DFT results

## BaCrS₃ (P6₃/mmc)
PBEsol+SOC results
magnetic moment: 0.4 μB per atom

## TiTcPtAl (F-43m), neutral Ti-on-Pt antisite, 32-atom cell, from the pure elements
SCAN results
formation energy: 3.0 eV

## Ba2AgCu (P21/m), (010) surface, 9.3 Å film
MS-B86bl results
mean density of states in a window of roughly ±0.2 eV centred on E_F: 0.785 states/eV per atom

## Cd₃Zn₃Se₂Te₄ (P3m1), indium on the zinc site (site 2 of 3), 1 in 9
PET-OMat-S+D3(BJ) (machine-learned potential) results
energy of substitution: 0.7 eV

## Pb₄Se₃Te (Imm2), (100) surface plane, 12.4 Å film
HSE06 results
calculated direct band gap: 1.087 eV

## Li2TlCl3, (010) film, about 8 Å thick (on the ordered crystal's own axes), with Rb for the outermost Tl
r²SCAN results
ionization potential (IP): 6.2 eV

## alpha-tantalum hemicarbide (P-3m1), rhenium on the tantalum site, 1 in 18
HSE06 results
energy of substitution: 1.5 eV

## NiTi (Pnma), Nb substituting for Ti, 1 in 16
HSE06 results
mean density of states in a window of roughly ±0.4 eV centred on E_F: 0.571 states/eV per atom

## KInI₃ (R3)
HISS+SOC results
atomic volume: 45 A^3/atom

## Ca₆ZnAl (C2/m), neutral calcium vacancy defect (12-fold site), 32-atom cell
GGA-PBEsol results
mean density of states in a window of roughly ±0.4 eV centred on E_F: 0.901 states/eV per atom

## SrAlNbO5 (C2/c), Cd substituting for Al, 1 in 4
HSE06 results
calculated max. energy gap near E_F: 3.244 eV
calculated electronic gap between occupied and empty levels: 0.571 eV
net spin magnetic moment per cell: 1 μB
maximum spin magnetic moment on a single atom: 0.364 μB

## Sc₆S₅ (C2/m), (110) surface plane, 10.3 Å film
r²SCAN results
mean density of states in a window of roughly ±0.2 eV centred on E_F: 0.625 states/eV per atom